[DFT (r2SCAN)] Cu3Au2 (I4/mmm), (105) surface: surface energy = 1.29 J/m2; vs experiment: Cu0.6Au0.4 (alloy): mean surface energy 0.93 J/m² (1123 K)
[DFT (r2SCAN)] BaSr2RhO5 (Immm), (011) slab: surface energy = 0.91 J/m2
[DFT (r2SCAN)] AuBe8Ge7As16 (I-4), (103) slab: surface energy = 0.91 J/m2
[DFT (r2SCAN)] Ca7Cu16MnS16 (P-3m1), (10-10) slab: surface energy = 0.75 J/m2
[r2SCAN+rVV10] ordered Ga0.75Al0.25Sb (P-43m), (100) slab: surface energy = 0.86 J/m2
[DFT (r2SCAN)] Ca7LaF16 (Fm-3m), (211) slab (remark: may be polar): surface energy = 0.61 J/m2
[DFT (r2SCAN)] Hf2Zn (I4/mmm), (105) slab: surface energy = 1.98 J/m2
[DFT (r2SCAN)] MgCu4Sn-type YMgNi4, (110) slab: surface energy = 1.92 J/m2